DFT results

Formula	Space group	Case	Method	Remark	Result
Ca₂Cu₃O₅	Cmmm	yttrium substituting for calcium (Y_Ca), on 1 of 8 sublattice sites	r2SCAN+D3(BJ)	-	ΔE_sub -2.08 eV
Pt3Al	Pm-3m	Bi substituting for Al, 1 in 8	HSE06	-	density of states within about 0.4 eV of the Fermi energy 0.449 states/eV per atom
Rh₃Al₄(0001) slab	R-3m	20.2-Å-thick slab	HSE12+SOC	-	density of states within about 0.2 eV of the Fermi energy 0.355 states/eV per atom
SrAu₂Sn₂(010) slab	P2₁/m	9.2-Å-thick slab	MS1	doubtful: the cells may differ in a second way, such as a distortion that only some of them made, so their differences needn't come from the stated change	work function 3.85 eV
Cd₂Hg₂STe₃(11-20) slab	R3m	9.0-Å-thick slab	HSE06	-	calculated min. direct gap 1.698 eV
FrAgSnCl5F	P1	-	r²SCAN	doubtful	harmonic average of the effective mass of holes over crystal directions 7.591 mₑ
Ca₃SiO	Imma	sodium substituting for calcium (Na_Ca) (11-fold site), on 1 of 18 sublattice sites	SevenNet-l3i5 (machine-learned potential)	-	ΔE_sub 0.88 eV
Ti₂TaW₂Mo₄(001) slab	C2/m	6.7-Å-thick slab	PBEsol	-	work function 4.65 eV
Ta₂TiSi₃C₆	P3m1	neutral vacant silicon site (Va_Si) (site 1 of 3), supercell of 36 atoms	PBEsol	-	density of states within about 0.4 eV of the Fermi energy 0.377 states/eV per atom
Cs₂AuMnBr₆(100) slab	I4/mmm	15.4-Å-thick slab	r2SCAN+rVV10	doubtful: it includes the strain energy of another functional's geometry	γ_surf 0.21 J/m²
YbNi2Si2	I4/mmm	(100) surface, 3.9 Å film	HSE06	doubtful	density of states within about 0.2 eV of the Fermi energy 0.619 states/eV per atom
NbPd₈	I4/mmm	-	SevenNet-l3i5 (machine-learned potential)	-	cell volume per atom 15.6 Å^3/atom
HfZrSe3Te	C2/m	-	HISS	-	calculated width of the largest electronic gap close to EF 0.669 eV; calculated occupied-unoccupied gap 0.669 eV
Nb₁₀Mo	C2/m	-	HSE06	-	calculated VBM–CBM gap 0.00 eV
Au₂Al	-	(001)-oriented film, thickness ~11 Å, Cu replacing the outermost Au atoms	optPBE-vdW	-	work function 4.36 eV
Mo2Co3Pt4	C2/m	-	LDA	-	magnetization M 0.27 μ_B/atom
CaRhSn₂	-	(001)-oriented film, thickness ~15 Å, In replacing the outermost Sn atoms	HSE06	-	calculated VBM–CBM gap 0.00 eV
magnesium orthogermanate	I4₁/amd	titanium substituting for magnesium (Ti_Mg), on 1 of 8 sublattice sites	r²SCAN	-	ΔE_sub 1.64 eV
Sr₂TeBr₂	R-3m	free-standing 2D crystal, 3-layer	optB88-vdW	-	calculated VBM–CBM gap 2.81 eV
Rh₇Pt₅	C2/m	gold substituting for rhodium (Au_Rh) (next to 5 Pt and 7 Rh), on 1 of 21 sublattice sites	WC	doubtful: it includes the strain energy of another functional's geometry	ΔE_sub 0.71 eV
V₁₄MoIr	P4/mmm	neutral vacant vanadium site (Va_V) (site 2 of 5), supercell of 32 atoms	HSE06	-	density of states within about 0.4 eV of the Fermi energy 0.936 states/eV per atom
Mg₅ZnIn₂	C2/m	-	PBEsol	-	density of states within about 0.4 eV of the Fermi energy 0.380 states/eV per atom
Cs2ThH2S4	P-1	-	MACE-MPA-0 (machine-learned potential)	-	ΔEf -1.23 eV atom⁻¹
ScSbSeTe₂	C2/m	free-standing 2D crystal, 1L	r2SCAN+D3(BJ)+SOC	doubtful: it includes the strain energy of another functional's geometry	ΔEf -0.87 eV atom⁻¹
Ca₃Pt₇Al₂	C2/m	neutral vacant calcium site (Va_Ca) (20-fold site), supercell of 36 atoms	r2SCAN+SOC	-	density of states within about 0.4 eV of the Fermi energy 0.437 states/eV per atom
UCuGa(11-20) slab	P6₃/mmc	4.6-Å-thick slab	MACE-MPA-0 (machine-learned potential)	-	γ_surf 1.30 J/m²
BaPdN	P42/mmc	O substituting for N, 1 in 8	PBEsol	-	ΔE_sub -2.67 eV
BaNi₃Ga₂(001) slab	P-1	13.9-Å-thick slab	vdW-DF	doubtful: it includes the strain energy of another functional's geometry	γ_surf 0.76 J/m²
Cd₂ZnSSe₂	Cmc2₁	magnesium substituting for zinc (Mg_Zn), on 1 of 6 sublattice sites	HSE06	doubtful: it includes the strain energy of another functional's geometry	ΔE_sub -1.16 eV
HfTaNb(100) slab	I4mm	6.7-Å-thick slab	r²SCAN	-	density of states within about 0.2 eV of the Fermi energy 1.233 states/eV per atom
TaNbRu₄Co₂	P4/mmm	neutral vacant tantalum site (Va_Ta), 32 atoms per supercell, pure elements as reference	MACE-MPA-0 (machine-learned potential)	-	defect formation energy 3.81 eV
CrPd₈	I4/mmm	-	PBEsol	-	crystallographic density Dx 11.65 g/cm3; mean distance to the closest neighbouring atom 2.691 angstrom; lattice parameter a 8.186 angstrom; cell parameter along the c axis 3.844 angstrom; average distance from Pd to its 12 nearest neighbors 2.728 angstrom